Simulation summary

r2SCAN+rVV10 predicts that In<sub>2</sub>Zn<sub>2</sub>O<sub>5</sub> (space group P-3m1, trigonal) has a volume per atom of 11.8 Å^3/atom.
MACE-MPA-0 (machine-learned potential) gives Pb3Ge5 (space group R3m) a volume per atom of 29.7 Å^3/atom.
r²SCAN gives WMoIrCu (space group Pmm2) (+1% uniaxial strain along [010]) a volume per atom of 14.4 Å^3/atom.
PET-MAD-S 1.6 (machine-learned potential) gives MgAgAlTe<sub>3</sub> (space group Cm, monoclinic) a volume per atom of 31.7 Å^3/atom.
r²SCAN gives Mn<sub>2</sub>Co<sub>3</sub>Zn (space group P-3m1, trigonal) a volume per atom of 11.8 Å^3/atom.
GGA-PBEsol predicts that Be2Zn2STe3 (space group R3m) has a volume per atom of 22.8 Å^3/atom.
r2SCAN+rVV10 gives Sn2H2Cl4 (space group P21/c) (at 1 GPa) a volume per atom of 22.7 Å^3/atom.
PBEsol+D3(BJ) predicts that HgGaCl<sub>4</sub> (space group P-1, triclinic) (pressure: 4 GPa) has a volume per atom of 20.8 Å^3/atom.
GGA-PBEsol gives Al<sub>6</sub>PSb<sub>5</sub> (space group Pmmm, orthorhombic) (pressure: 4.5 GPa) a volume per atom of 19.5 Å^3/atom.
SevenNet-0 (machine-learned potential) predicts that TiNiCu<sub>4</sub>Al<sub>2</sub> (space group Pmmm, orthorhombic) (remark: doubtful: it relaxed to a cell whose proportions differ from the given one's by over 8%) has a volume per atom of 12.8 Å^3/atom.
HSE gives BaSiSe<sub>3</sub> (space group C2/m, monoclinic) a volume per atom of 29.4 Å^3/atom.
r²SCAN gives Al<sub>2</sub>Ga<sub>4</sub>SbPAs<sub>4</sub> (space group Cm, monoclinic) a volume per atom of 23.3 Å^3/atom.